DFT results

DD-RSH-CAM predicts that a v_S center in Cu₂SiS₃ in Cmc2₁, no. 36 (Wyckoff site 8b, x = 0.16, y = 0.18, z = 0.38) (remark: further charges may be stable) has a zero phonon line (hole capture at charge -1) of 2.23 eV, a relaxation energy (hole capture at charge -1) of 0.67 eV, a mean phonon energy (hole capture at charge -1) of 28 meV, a classical barrier to nonradiative capture (hole capture at charge -1) of 0.90 eV, an emission peak if radiative (hole capture at charge -1) of 1.56 eV and an emission width at 300 K (hole capture at charge -1) of 0.46 eV.
DD-RSH-CAM gives a v_S center in pyrite-type CdS₂ a transition level above valence band (0/-4) of 1.78 eV and a transition level below conduction band (0/-4) of 0.80 eV.
hybrid DFT (HSE06) gives the C_Ge-N_Ge complex in alpha-Ge a binding energy (positive if they attract) (C_Ge(0) + N_Ge(0) → C_Ge–N_Ge(0)) of 0.42 eV, a binding energy (positive if they attract) (C_Ge(0) + N_Ge(-1) → C_Ge–N_Ge(-1)) of 0.44 eV, a binding energy (positive if they attract) (C_Ge(0) + N_Ge(-1) + e⁻ → C_Ge–N_Ge(-2)) of 0.64 eV and a binding energy (positive if they attract) (C_Ge(0) + N_Ge(-1) + 2 e⁻ → C_Ge–N_Ge(-3)) of 0.82 eV.
DFT (r2SCAN) predicts that TiMoN₂ in P4/mmm, no. 123 has an energy of formation of -1.0 eV/atom.